Computed values

compound & symmetry & method & remark & result \\
\hline
Er$_{4}$Os$_{7}$Ge$_{6}$ & Im-3m, No. 229 & r2SCAN & metallic, and in good metals electrons carry most of the heat & electronic contribution to the thermal conductivity at 300 K (Wiedemann–Franz law) 6.7 W/m·K; bulk modulus divided by modulus of rigidity 1.95; speed of longitudinal sound waves 4.72 km/s; shear wave velocity 2.61 km/s; mean acoustic wave velocity 2.90 km/s; Debye temp. 338 K; κ$_{L}$,min 0.84 W/m·K \\
BaZr$_{4}$Te$_{8}$ & R-3m, No. 166 & r2SCAN+rVV10 & metallic, and in good metals electrons carry most of the heat & electronic thermal conductivity at 300 K from the Wiedemann–Franz law (PBEsol) 6.1 W/m·K; bulk modulus divided by modulus of rigidity 1.57; speed of longitudinal sound waves 3.10 km/s; shear wave velocity 1.82 km/s; mean acoustic wave velocity 2.02 km/s; Debye temp. 182 K; κ$_{L}$,min 0.35 W/m·K \\
ordered Ta$_{0.5}$Nb$_{0.5}$Mo & Fm-3m, No. 225 & r2SCAN & metallic, and in good metals electrons carry most of the heat & electronic contribution to the thermal conductivity at 300 K (Wiedemann–Franz law) 160 W/m·K; bulk modulus divided by modulus of rigidity 2.98; speed of longitudinal sound waves 5.41 km/s; shear wave velocity 2.60 km/s; mean acoustic wave velocity 2.93 km/s; Debye temp. 341 K; κ$_{L}$,min 0.91 W/m·K \\
HfMoNi6 & P-6m2 & r2SCAN & metallic, and in good metals electrons carry most of the heat & electronic contribution to the thermal conductivity at 300 K (Wiedemann–Franz law) 25 W/m·K; bulk modulus divided by modulus of rigidity 2.48; speed of longitudinal sound waves 5.66 km/s; shear wave velocity 2.90 km/s; mean acoustic wave velocity 3.25 km/s; Debye temp. 422 K; κ$_{L}$,min 1.2 W/m·K \\